DFT results

When the H-transfer step from adsorbed CHCF2 to the Ir(100) surface, CHCF2* → CCF2* + H* is calculated with r2SCAN+rVV10//rev-vdW-DF2 (remark: the same calculation in rev-vdW-DF2 missed its lab check; the saddle has no imaginary mode on a rigid slab), the activation energy from the adsorbed reactant is 0.73 eV.
When Ti(N(CH3)2)2(NH3)Cl2* → Ti(N(CH3)2)2(NH3)Cl* + Cl* on the TiN (100) surface with an N/Ti termination is calculated with optB88-vdW//rev-vdW-DF2 (remark: the same calculation in rev-vdW-DF2 missed its lab check; the top lies below the separated reactants or products), the activation energy from the adsorbed reactant is 0.96 eV.
When the gas-phase oxidative addition NbHCp2 + SiH2Cl2 → NbH(SiH2Cl)Cp2Cl is calculated with PW6B95-D3(BJ)//ωB97X-D3(BJ) (remark: the same calculation in ωB97M-V missed its lab check on transition metals' reaction enthalpies; an atom bridges the metal and another atom in the product), the Δ_rH(298 K) is -147.4 kJ/mol.
We ran r2SCAN on an O atom (of a hydroxyl; neighbours Zn at 2.02 Å (which has 4 O), Zn at 2.10 Å (4 O), Zn at 2.10 Å (4 O); H at 0.968 Å; 0.97 Å from the defect) at an O vacancy holding two H (charge +2; as one H on metal and a hydroxyl; the missing O was bonded to 1 Ga and 3 Zn; nearest metals Ga at 1.8 Å, Zn at 1.9 Å, Zn at 2.5 Å, Ga at 3.2 Å and Zn at 3.2 Å) in gallium zinc oxide (amorphous, 1 Ga per 5 Zn) (remark: such values missed their lab check; a learned potential made the glass) and found that its C_Q(¹⁷O) is -6.77 MHz and its EFG asymmetry parameter η is 0.40.
When gaseous Sb(SiMe3)Cl2⁻ (doublet, anion of: dichloro(trimethylsilyl)antimony) is calculated with ωB97X-D3(BJ), the E_ZPE is 3.097 eV.
We ran r2SCAN on an O atom (bonded to 1 In and 3 Zn; 3.91 Å from the defect) at an O vacancy (charge +2; the missing O was bonded to 2 In and 1 Zn; nearest metals Zn at 2.2 Å, In at 2.6 Å, In at 2.6 Å, Zn at 2.9 Å and In at 3.1 Å) in amorphous In-Ga-Zn-O (In:Ga:Zn = 3:1:2) (remark: not checked against measurements; a learned potential made the glass; without the cell's charged background, about 0.2 eV higher per unit of positive charge; with the core hole its sign may differ) and found that its O 1s binding energy shift in the initial-state approximation, relative to the O mean in the pristine film is 0.27 eV and its O 1s binding energy shift without final-state effects, relative to the same atom in the absence of the defect is 0.33 eV.
When a Zn atom (with a share of the trapped electrons; neighbours O at 2.00, 2.04 and 2.13 Å; nearest metal Ga at 2.60 Å; 1.6 Å from the defect) at an O vacancy (charge 0; the missing O was bonded to 1 Ga and 2 Zn; nearest metals Ga at 1.5 Å, Zn at 1.6 Å, Zn at 2.5 Å, Ga at 3.2 Å and Ga at 3.5 Å) in amorphous Ga-Zn oxide (Ga:Zn = 5:1) is calculated with r2SCAN ΔSCF (remark: not checked against measurements; a learned potential made the glass), the Zn 2p XPS binding energy shift vs. the mean over Zn atoms in the defect-free film is 0.08 eV.
We ran r2SCAN+rVV10 on bare m-ZrO2(-111) with adsorbed SiF2 (molecular adsorption, coverage 0.75 nm⁻²) (remark: electrons probably enter the slab's conduction band, so it's sensitive to the cell and method; a bond of the surface opens) and found that its sum of the net atomic Bader charges over the adsorbate is 1.60 e and its vacuum level shift upon adsorption is 0.37 eV.
When the gas-phase ligand exchange Mo((CH3)3CN)2Cl2 + AlH3 → MoH((CH3)3CN)2Cl + AlH2Cl is calculated with transition-state theory with Eckart tunneling on PW6B95-D3(BJ)//ωB97X-D3(BJ) (remark: not checked against measurements; in ωB97M-V at 300 °C it's limited by collisions, so only an upper bound; overstated, as the saddle lies below the reactants; the pair may be trapped as a complex), the log10 of the high-pressure-limit rate constant (cm³ molecule⁻¹ s⁻¹) at 100 °C is -9.4, the log10 of the high-pressure-limit rate constant (cm³ molecule⁻¹ s⁻¹) at 200 °C is -9.3, the log10 of the high-pressure-limit rate constant (cm³ molecule⁻¹ s⁻¹) at 300 °C is -9.3 and the log10 of the high-pressure-limit rate constant (cm³ molecule⁻¹ s⁻¹) at 400 °C is -9.2.
We ran r2SCAN on HSE06 geometries on an Au atom occupying a Ga lattice site (Au_Ga) in zinc-blende gallium phosphide (F-43m) (charge +1, spin 3/2, about Td symmetry, nucleus: P with 3 Ga at 2.36 to 2.37 Å and 1 Au at 2.42 Å, 2.42 Å from the atom with the most spin, mean of 4 alike) (remark: the ground state is unsure) and found that its atomic spin population (Voronoi partitioning) is 0.309 electrons.
When an Y atom occupying an Al lattice site neighboring a N atom occupying an O lattice site (Y_Al–N_O) in α-alumina (R-3c) (charge +1, atom: N with 1 O at 1.57 Å, 3 Al at 1.89 to 1.94 Å and 1 Y at 2.19 Å, part of the defect) is calculated with r2SCAN ΔSCF (remark: such values missed their lab check), the N 1s XPS chemical shift vs. N on the O site (q = -1) is 4.70 eV, the initial-state N 1s binding-energy shift with respect to the N_O defect with charge -1 is 4.92 eV and the final-state screening term in ΔE_B(N 1s) relative to N_O(q = -1) is -0.22 eV.
When SiH2I2 on Si-terminated tetragonal MoSi2(112) in the presence of preadsorbed fluorine (14.5 × 10¹⁴ atoms/cm²) (lateral cell area: 1.24 nm²) is calculated with optB88-vdW//rev-vdW-DF2 (remark: the same calculation in rev-vdW-DF2 missed its lab check on clean surfaces; the surface itself rearranges; an adsorbed state may be short-lived; the layer has a lower arrangement that the search missed; may include a further rebuilding of the surface), the binding energy to the surface (negative if bound) is -0.57 eV and the coverage-induced change in adsorption energy from the clean surface (positive if weaker) is 0.14 eV.
We ran LAK with a full core hole on r2SCAN geometries on an O atom (neighbours In at 2.07 Å (which has 6 O), In at 2.14 Å (5 O), In at 2.23 Å (6 O), In at 2.33 Å (6 O)) in indium zinc oxide (amorphous, 2 In per 1 Zn) (no defects, quench #6, broadening = 1 eV, energy calibrated to expt. ZnO peak) (remark: not checked against measurements; a learned potential made the glass) and found that its σ_peak (O K-edge absorption, 1st of 3 peaks) is 1.04 Mb, its X-ray absorption cross-section σ at the 2nd of 3 O K-edge peaks is 0.81 Mb and its peak absorption cross section σ_peak at the oxygen K edge (3rd peak out of 3) is 0.35 Mb.
We ran HSE06 on a vacancy on the N sublattice neighboring a C atom occupying a N lattice site (V_N–C_N) in cubic boron nitride (Q = +1, S = 1/2, point group ~Cs) and found that its total boron spin population is 0.81 electrons, its total carbon spin population is 0.03 electrons and its total nitrogen spin population is 0.16 electrons.
When a vacancy on the O sublattice neighboring a Nb atom occupying a Hf lattice site (V_O–Nb_Hf) in monoclinic hafnium oxide (charge -3, spin 1, on the O site with 3 Hf at a mean 2.08 Å, about C1 symmetry, nucleus: O with 3 Hf at 2.07 to 2.15 Å, 2.83 Å from the atom with the most spin) is calculated with HSE06 (remark: the ground state is unsure), the N_p↑ − N_p↓ in the atom's PAW sphere is 0.009 electrons.
We ran r2SCAN+rVV10 on the reaction 1/2 S2(g) → S(surface) on (010) surface of NiSi (indexed in Pnma with b as the shortest axis), initially clean, following adsorption of 0.9 sulfur atoms per nm² (A = 1.13 nm² per surface cell) (remark: not checked against measurements; a rebuilt layer, which a real surface needn't reach; the starting surface has a lower form) and found that its ΔE_r averaged over coverage from 0 to this value is -2.80 eV.